First-principles data

Calculations on AgPd (space group P3m1) (4 + 4 superlattice) with DFT (PBE) yield a theoretical density of 10.77 g/cm³, an average nearest-neighbour interatomic distance of 2.820 Å, an a of 2.851 Å, a lattice parameter c of 18.77 Å, a mean bond length at the Ag site for 12-fold coordination of 2.889 Å and a mean bond length at the Pd site for 12-fold coordination of 2.829 Å. Calculations on Ga$_{3}$Al$_{3}$P$_{2}$As$_{4}$ (space group P-4m2) (SL with (m, n) = (1, 1)) with DFT (PBE) yield a volume of 22.7 Å^3/atom. With r2SCAN meta-GGA, we obtain for S6SeSn4Te (space group C2) (periodic 2/2 multilayer) a mean bond length at the Se site for 2-fold coordination of 2.534 Å and a mean bond length at the Te site for 2-fold coordination of 2.741 Å. With DFT (PBEsol), we obtain for Zn$_{2}$CdMgS$_{4}$ (space group P3m1) (SL with (m, n) = (1, 1)) a heat of formation of -0.91 eV atom⁻¹. Calculations on W$_{2}$ZrHfC$_{2}$ (space group P3m1) (SL with (m, n) = (1, 1)) with PET-MAD-S 1.6 (machine-learned potential) yield a bulk modulus B of 222 GPa. With DFT (PBEsol), we obtain for YNiIr (space group Imma) (1 + 1 superlattice) a mean bond length at the Ni site for 6-fold coordination of 2.550 Å. Calculations on a freestanding sheet of MoSeTe (bilayer, 180° twist, Te on top of Se) with PBE+SOC (remark: doubtful) yield a valence band maximum below the vacuum level of 5.36 eV. Calculations on YLaGe$_{4}$ (space group P6/mmm) (SL with (m, n) = (1, 1)) with r2SCAN meta-GGA yield a heat of formation of -0.63 eV atom⁻¹.